DFT results

Formula & Symmetry & Case & Method & Remark & Result \\
\hline
amorphous InGaZnO4 & - & reaction Ga-O + NH3 → Ga-NH2 + H-O of one molecule with one Ga-O bond, at one 2 Å bond picked for a low transition state, with the attacked Ga bonded to 5 O, and the leaving O to 2 Ga and 2 In at angles of 93°, 100° and 121° to the bond, with the molecule beside it, before it reacts & r2SCAN+rVV10 & a learned potential made the glass; other bonds change too & internuclear distance r between the attacked gallium and the leaving oxygen 2.06 angstrom; d(Ga–N) between the attacked atom and the N from the molecule 3.01 angstrom; N(molecule)–H(transferred) distance 1.03 angstrom; d(O_leaving–H_transferred) 2.45 angstrom \\
GaN with dual cation substitution by Be (8.33%) and Ti (8.33%) in the layered-hexagonal (h-BN-type) phase, layers held planar & - & relaxed lattice parameters and positions (zero stress), one Ga$_{40}$Be$_{4}$Ti$_{4}$N$_{48}$ SQS, no configurational averaging & r2SCAN meta-GGA & not checked against measurements & cell length a 3.271 angstrom; c-axis lattice constant 4.746 angstrom \\
monoclinic hafnium(IV) oxide & P2$_{1}$/c, no. 14 & hafnium-site vanadium, charge +2, spin 1/2, about C1 symmetry, nucleus: O with 3 Hf at 2.14 to 2.20 Å and 1 O at 2.44 Å, with the most spin & PBEsol on HSE06 geometries & a lower, rearranged state exists & isotropic ¹⁷O HFCC -23.8 MHz; ¹⁷O dipolar hyperfine coupling T (A∥ = a$_{iso}$ + 2T) -82.6 MHz; quadrupolar coupling constant χ of oxygen-17 -7.50 MHz; atomic spin population (Voronoi partitioning) 0.535 electrons \\
stibnite Sb2S3 & Pnma & interstitial N & DD-RSH-CAM & a lower state may be missing; a further charge may be stable; this method missed its lab check & highest stable charge state 5 e; minimum stable charge state -3 e \\